According to DFT-r2SCAN, ordered Cd0.5Mg0.5Se (Pmc21) (remark: without LO-TO splitting) has a maximum zone-center phonon frequency (no LO-TO splitting) of 287 1/cm. According to DFT-HSE06, Nb4W3Mo2 (P-3m1) (remark: doubtful: it includes the strain energy of another functional's geometry) has an enthalpy of formation of -0.10 eV per atom. According to DFT-HSE06, B2Al4P5As (P3m1) has a lattice constant a of 3.669 Å, a unit-cell parameter c of 18.41 Å, a density of 2.780 g/cm3, an average nearest-neighbor distance ⟨dNN⟩ of 2.196 Å, a shortest P–neighbor distance in the first coordination shell of 1.971 Å and a distance from phosphorus to the furthest atom in its first coordination sphere of 2.372 Å. According to DFT-PBEsol, Sc2ZnAl3 (R-3m) (+1.5% biaxial strain in the (0001) plane, other dimensions held) has a density of states N(E) averaged over approximately EF ± 0.2 eV of 0.737 states/eV per atom, an elastic strain energy of 5.529 meV/atom and a mean in-plane stress σ∥ (positive = tensile) of 3.249 GPa. At the MACE-MPA-0 (machine-learned potential) level, Na2LiFe3O6 (C2/m) (remark: doubtful: the cell and its end members may not have kept one structure) shows an alloy formation enthalpy from the R-3m parent compounds NaFeO2 and LiFeO2 of 17.14 meV/atom. According to vdW-DF, Lu2Zr2O7 (C2/m) has a harmonic mean of the directional hole effective masses of 1.911 m_0. According to DFT-r2SCAN, MnFe2Ru (I4/mmm) has an enthalpy of formation of 0.55 eV per atom. According to DFT-PBEsol, Ru2Si (Fm-3m) (remark: without LO-TO splitting) has a maximum zone-center phonon frequency (no LO-TO splitting) of 404 1/cm. According to DFT-PBEsol, NbMoGe2Si2 (Amm2) has a lowest Γ-point phonon frequency excluding acoustic modes (imaginary reported as negative) of 141.4 1/cm. At the PET-OMat-S (machine-learned potential) level, BaSrZnAs2 (Cmc21) shows a cell volume per atom of 29.6 Å³/atom. According to DSH, CsRbSbF5 (Amm2) (+1.6% biaxial strain in the (100) plane) has a calculated band gap of 8.57 eV. According to LDA+SOC, Ba2CuZnGe2 (P-6m2) (on the lattice of Ba2CuZnSn2) has a calculated band gap of 0.00 eV. According to PET-OMAD-S (machine-learned potential), BaCaAuAg (Amm2) has a lowest Γ-point phonon frequency excluding acoustic modes (imaginary reported as negative) of 55.01 1/cm. According to MACE-MPA-0+D3(BJ) (machine-learned potential), thortveitite-type scandium pyrogermanate has a lowest Γ-point phonon frequency excluding acoustic modes (imaginary reported as negative) of -52.74 1/cm. At the r2SCAN-L level, ordered In0.5Ga0.5As0.5P0.5 (P-4m2) (+0.75% uniaxial strain along [001]) shows an elastic strain energy of 0.839 meV/atom and an applied uniaxial stress (σ > 0 for tension) of 0.634 GPa. According to DFT-HSE06, wurtzite indium antimonide (+4.5% shear strain between [0001] and [1-100]) (remark: doubtful: the gap is so narrow that the bands may be crossed or inverted) has a calculated direct band gap of 0.171 eV. In experiments on unstrained InSb (sphalerite, F-43m), the band gap is 0.18 eV (at Γ).